Computed values

[r2SCAN+rVV10] zinc-blende Al₀.₆₇Sc₀.₃₃N doped with 12.5% Zn on the cation sublattice and compensated by 4.17% vacancies on the N sublattice, zero stress, one Al₂₆Sc₁₆Zn₆N₄₆ special quasirandom structure (SQS) (remark: not checked against measurements): relative energy with respect to the wurtzite phase = 106.9 meV per formula unit
[LC-ωPBE-D3(BJ)/SMD//B3LYP-D4 with no outer waters and a literature proton hydration energy] [Pb(NH₃)(H₂O)₅]²⁺ = [Pb(NH₃)(OH)(H₂O)₂]⁺ + 2 H₂O + H⁺ (aqueous) (remark: the same calculation in ωB97M-V/SMD missed its lab check; the method's mean absolute error on like measurements is 4.1 log units): pKa (25 °C) = 5.6
[LDA on r2SCAN+rVV10 geometries] a free-standing (101) film of 6 cation layers cut from rutile (P42/mnm) TiO2, 2×1 cell, with 2 HCl taken up on each face per 50 Å² cell (remark: not checked against measurements): specific surface energy (mean of both faces, relative to the crystal and free HCl at 0 K) = 0.17 J/m^2, integral adsorption energy per HCl, starting from the uncovered film (negative for exothermic uptake) = -1.866 eV
[r2SCAN+rVV10] Hf_W–H_ad complex in free-standing monolayer 2H-WS₂: favoured charge state q for EF in the middle of the gap = -1 e
[B2GP-PLYP-D3(BJ)//ωB97X-D3(BJ)] gas-phase ion-pair formation e⁻ + ZnCl(dmae) → ZnCl⁻ + dmae⁺ (rearranged) + e⁻, dmae: 2-dimethylaminoethoxo (remark: not checked against measurements): thermodynamic threshold energy at 0 K = 7.00 eV
[RPBE//rev-vdW-DF2] reaction Ru(CH2CHCHCH2)(CO)3(g) + 11/2 O2(g) → Ru(s) + 7 CO2(g) + 3 H2(g) (remark: this method missed its lab check, putting depositions too far uphill): ZPE-uncorrected reaction energy (electronic energies only) = -22.62 eV, reaction free energy ΔG(T = 200 °C, pi = 1 bar for each gas) = -24.63 eV, reaction free energy ΔG(T = 300 °C, pi = 1 bar for each gas) = -24.97 eV, reaction free energy ΔG(T = 400 °C, pi = 1 bar for each gas) = -25.33 eV
[PBE0-D3(BJ)//ωB97X-D3(BJ)] the gas-phase dissociation ScCl2(OEt) → ScCl2 + OEt (remark: not checked against measurements; a structure keeps a stray imaginary mode): bond dissociation energy at 0 K = 4.96 eV
[r2SCAN meta-GGA] a-InGaZnO₄ (low density, 5.53 g/cc), In atom (with a share of the trapped electrons; neighbours O at 2.14, 2.18 and 2.22 Å; nearest metal In at 3.05 Å; 4.12 Å from the defect) at interstitial H (charge -1; as a hydroxyl; nearest metals Ga at 2.4 Å, Ga at 2.5 Å, Zn at 2.5 Å, Zn at 2.7 Å and In at 2.9 Å) (remark: not checked against measurements; a learned potential made the glass; metals trap two of the electrons, and in HSE06 such forms are almost never as stable as charge +1; includes a lasting rearrangement of the glass; without the cell's charged background, about 0.2 eV higher per unit of positive charge; with the core hole its sign may differ): initial-state contribution to the In 1s binding energy shift from the average over In atoms in the defect-free film = 0.46 eV, initial-state ΔBE(In 1s) vs. the same atom without the defect = 0.18 eV
[DFT (PBEsol)] CaF2 [Fm-3m], fluorite-type structure, in tension along [100], other stresses relaxed (remark: past the first instability in r2SCAN): σ_true at 57.5% tensile strain = 39.5 GPa, σ_true at 60% tensile strain = 39.1 GPa
[HSE06 hybrid DFT] wurtzite AlN [P63mc], O on N's site next to a vacancy of N, in its lowest form at each charge (remark: not checked against measurements): lowest principal value of the force dipole tensor at defect charge q = 0 (positive when it dilates the crystal) = -6.5 eV, intermediate eigenvalue of the elastic dipole tensor in charge state 0 (positive for lattice expansion) = -3.8 eV, maximum eigenvalue of the elastic dipole tensor Pij for q = 0 (positive = expansive) = 9.2 eV
[r2SCAN-D4//ωB97X-D3(BJ)] ion-pair production in the gas phase (e + ZnHBr → ZnH⁺ + Br⁻ + e) (remark: not checked against measurements): thermodynamic threshold energy at 0 K = 8.85 eV
[harmonic transition-state theory on rev-vdW-DF2] *SiF₂CH₃ → *SiFCH₃ + *F on the Co/Si-terminated CoSi(100) facet (remark: this method missed its lab check on barriers; no saddle was found on the path): log10 kf(200 °C) in s⁻¹ = 8.8, log10 kf(300 °C) in s⁻¹ = 9.7, log10 kf(400 °C) in s⁻¹ = 10.4
[ωB97M-V/SMD//B3LYP-D4] fourth intermediate in the aqueous cleavage of the Si-N bond of Si(NH2)2F-NHSiH3 (a cluster model of silicon nitride) by water (helped by NH4⁺), 3 further explicit waters, etchant at 1 mol/L, associative path; at this point: adduct: Wiberg bond order (WBO) of the silicon–nitrogen bond to the leaving group = 0.80, IAO charge on the central Si atom = 1.84 e, IAO charge q(N) of the leaving atom = -1.19 e, Si-O WBO (newly formed bond) = 0.75
[PBEsol on rescaled r2SCAN geometries] Au [Fm-3m], free-standing 1.17 nm thick (110) film, 8 atomic layers, 300 K, current along [001] (remark: not checked against measurements): Sharvin conductance per unit width with EF shifted by -0.2 eV = 11.3 G₀/nm, Sharvin conductance per unit width with EF shifted by -0.1 eV = 11.3 G₀/nm, Sharvin conductance per unit width with EF shifted by +0.1 eV = 10.8 G₀/nm, Sharvin conductance per unit width with EF shifted by +0.2 eV = 11.2 G₀/nm
[B2GP-PLYP-D3(BJ)//ωB97X-D3(BJ)] gas-phase ion-pair formation e⁻ + Ta(NtBu)(NMe2)2 → Ta(NMe2)2⁺ + NtBu⁻ + e⁻ (remark: not checked against measurements; a ground state's spin is unsure): thermodynamic threshold energy at 0 K = 11.63 eV
[PBE0-D3(BJ)] gas-phase reaction Si(CF3)(NMe2)3 → Si(CF3)(NMe2)2 + NMe2: Si-N bond length to the leaving ligand in the reactant = 1.702 Å, total Wiberg-Mayer bond order to the dissociating ligand = 0.85, compliance-based force constant of the bond that breaks = 456 N/m, total Bader charge of the departing ligand in the reactant complex = -0.77 e, vertical bond dissociation energy, electronic energy only = 411 kJ mol⁻¹
[rev-vdW-DF2//r2SCAN+rVV10] hydrogen-passivated (2×1) reconstruction of the silicon (001) surface, outside the reaction site, reaction SiHCl(g) → SiHCl* (addition to dangling bonds; the Si atom bridges the two sites) at the two atoms of one dimer (bare Si and bare Si), 2.36 nm² slab cell (remark: not checked against measurements): reaction energy relative to the separated reactants = -2.93 eV
[TASK] Ga vacancy plus added H near the amorphous HfO₂/amorphous InGa₃Zn₂O₈ interface, 3.0 Å into the a-InGa₃Zn₂O₈ from interface 1 (remark: one site in one model; a metastable level in HSE06; the glass itself may hold the carrier; the passivant doesn't stay bonded at the defect; the defect moves or rebonds away from this site; includes a wider rearrangement of the stack; the same calculation in HSE06 missed its lab check): thermodynamic transition level ε(+3/+2) relative to the valence band maximum of amorphous InGa₃Zn₂O₈ = 0.51 eV
[r2SCAN meta-GGA] a regular Si-Si bond near the interface of SiO2 on Si(001), 0.2 Å into the amorphous SiO2 from interface 2, at a site bonded to 1 O + 3 Si, Fermi level at the VBM of Si (remark: one site in one model; not checked against measurements): charge-state 0 formation energy measured from the as-built neutral site = 0.00 eV
[r2SCAN+rVV10] pyridine adsorbed on hydroxylated wurtzite ZnO(10-10), with 3.0 terminal OH, 3.0 bridging OH and 3.0 H2O per nm², non-dissociative adsorption, θ = 0.75 nm⁻²: deformation energy of the surface = 0.08 eV, E(adsorbate in adsorbed geometry) − E(relaxed free adsorbate) = 0.01 eV, interaction energy of the deformed adsorbate and surface = -0.73 eV, nonlocal dispersion component of E_ads = -0.28 eV
[transition-state theory on HSE06-D3(BJ)//r2SCAN+rVV10] silanol-terminated SiO₂(101) in the α-cristobalite structure, αOH = 4.9 OH/nm² (single silanols only), reaction O-H* + Ir(MeCp)(chd) → O-Ir(chd)* + MeCpH (first ligand exchange; chd = 1,3-cyclohexadiene), 1.63 nm² slab cell (remark: r2SCAN+rVV10 missed its lab check on barriers; the products lie above the transition state): log₁₀ of the first-order rate constant for reaction from the adsorbed state, in s⁻¹, at 100 °C = -10.3, log₁₀ of the first-order rate constant for reaction from the adsorbed state, in s⁻¹, at 200 °C = -5.6, log₁₀ of the first-order rate constant for reaction from the adsorbed state, in s⁻¹, at 300 °C = -2.5, log₁₀ of the first-order rate constant for reaction from the adsorbed state, in s⁻¹, at 400 °C = -0.3
[ωB97M-V//ωB97X-D3(BJ)] ZrCl₂⁺ + H + 2e⁻ channel in electron ionization of gaseous ZrHCl₂ (remark: not checked against measurements): thermodynamic threshold energy at 0 K = 10.32 eV
[r2SCAN-D4//ωB97X-D3(BJ)] gas-phase electron-impact dissociative ionization AsH₂(CF₃) + e⁻ → CF₃⁺ + AsH₂ + 2e⁻ (remark: not checked against measurements): thermodynamic threshold energy at 0 K = 11.65 eV
[rev-vdW-DF2 on r2SCAN+rVV10 geometries] Sc on free-standing graphene with an N_4 divacancy (N substituting rim carbons) (remark: the same calculation in r2SCAN+rVV10 missed its lab check): E_ads at the most favorable site, referenced to the isolated atom, positive for binding = 8.35 eV, transition-state energy for penetration relative to the free atom = -7.25 eV, energy change from an adatom on the pristine sheet to the most stable site = -6.80 eV, energy difference between the penetration transition state and an adatom on the pristine sheet, positive if the transition state is higher = -5.70 eV